Calculated properties

1. tetragonal MnAc2O4 (I4/mmm, #139): PBEsol transverse speed of sound in a polycrystal 2.579 km/s, elastic Debye temperature 353.2 K
2. orthorhombic WNbPt2 (Cmmm, #65), with the lattice vectors of WMoPt2: r²SCAN transverse speed of sound in a polycrystal 2.893 km/s, elastic Debye temperature 387.6 K
3. orthorhombic La2SbSe (Imma, #74): PET-OMat-S (machine-learned potential) transverse speed of sound in a polycrystal 2.183 km/s, elastic Debye temperature 228.7 K
4. monoclinic Cd3AsCl3 (Pm, #6): PBEsol transverse speed of sound in a polycrystal 1.283 km/s, elastic Debye temperature 135.6 K
5. tetragonal MgRh4Al3 (I41/amd, #141): PET-MAD-S 1.6 (machine-learned potential) transverse speed of sound in a polycrystal 3.692 km/s, elastic Debye temperature 511.5 K
6. Ag3NbSe3Te (R3m): PBEsol transverse speed of sound in a polycrystal 1.487 km/s, elastic Debye temperature 161.2 K
7. NiCo2Al3 (I4/mmm): r²SCAN transverse speed of sound in a polycrystal 4.230 km/s, elastic Debye temperature 617.6 K
8. monoclinic TaMoCo5Pt (C2, #5): EAM (force field) transverse speed of sound in a polycrystal 1.936 km/s, elastic Debye temperature 278.7 K
9. tetragonal HfZrIr2Co2In2 (P-4m2, #115): PBEsol transverse speed of sound in a polycrystal 2.343 km/s, elastic Debye temperature 310.8 K
10. orthorhombic Cd2Hg2SeTe3 (Ima2, #46): PET-OMat-S (machine-learned potential) transverse speed of sound in a polycrystal 1.417 km/s, elastic Debye temperature 144.7 K
11. rhombohedral TiAlBr6 (R-3, #148): PBEsol transverse speed of sound in a polycrystal 2.337 km/s, elastic Debye temperature 262.1 K
12. La4Ge2SSe (Imma), Imma order with 62% unlike pairs: PBEsol transverse speed of sound in a polycrystal 2.386 km/s, elastic Debye temperature 261.6 K
13. orthorhombic Ru2Pt4CoCu (C222, #21): PBEsol transverse speed of sound in a polycrystal 2.696 km/s, elastic Debye temperature 375.5 K
14. tetragonal Zr2CoPtCu2In2 (P-4m2, #115): PBEsol transverse speed of sound in a polycrystal 2.133 km/s, elastic Debye temperature 283.0 K
15. monoclinic Cr3FeCo4 (P2/m, #10): MEAM (force field) transverse speed of sound in a polycrystal 2.359 km/s, elastic Debye temperature 353.2 K
16. orthorhombic Ag3BiO4 (Aem2, #39): MACE-MPA-0 (machine-learned potential) (remark: doubtful) transverse speed of sound in a polycrystal 1.320 km/s, elastic Debye temperature 178.2 K
17. tetragonal Ni8Cd (I4/mmm, #139): r²SCAN transverse speed of sound in a polycrystal 2.952 km/s, elastic Debye temperature 436.2 K
18. Ni3Au (P63/mmc), on the lattice of Ni3In: PBEsol transverse speed of sound in a polycrystal 1.926 km/s, elastic Debye temperature 278.8 K
19. V2MnIr9 (P4/mmm): PBEsol (remark: not the ground state) transverse speed of sound in a polycrystal 3.415 km/s, elastic Debye temperature 471.5 K
20. ScMn2In4 (I4/mmm): r²SCAN transverse speed of sound in a polycrystal 2.016 km/s, elastic Debye temperature 244.1 K
21. orthorhombic Ag3NbS2Se2 (Cmm2, #35): PBEsol transverse speed of sound in a polycrystal 1.669 km/s, elastic Debye temperature 184.9 K
22. Ta4RhFe3 (P4/mmm): PBEsol transverse speed of sound in a polycrystal 1.978 km/s, elastic Debye temperature 273.6 K
23. orthorhombic ordered SrS0.25Se0.75 (Cmmm, #65): r²SCAN transverse speed of sound in a polycrystal 2.700 km/s, elastic Debye temperature 286.0 K
24. monoclinic copper germanium telluride (Cm, #8), atomic ordering with Cm symmetry: MACE-MPA-0 (machine-learned potential) transverse speed of sound in a polycrystal 1.538 km/s, elastic Debye temperature 169.6 K